First-principles data

When a (20-1) slab of Ti2Sc2O7 (C2/m) is calculated with r²SCAN+rVV10, the specific surface energy is 1.2 J/m2.

We ran a hydrogen-like model (on r²SCAN's band mass) on Al at the Si position in Zn2Si2SbAs3 (C2) (remark: a hydrogen-like estimate) and found that its acceptor energy level E_A measured from the top of the valence band is 0.02 eV and its distance of the deepest charge transition level from the closer band edge is 0.02 eV.

We ran r²SCAN+rVV10 on LaAgOS (P4/nmm) and found that its magnetic moment is 0.0 Bohr magnetons per atom.

When the (111) surface of YSi2 (Cmcm) is calculated with DFT-r2SCAN, the work function φ is 3.7 eV. Measurements on YSi2 (phase not stated) find a work function of 3.26 eV.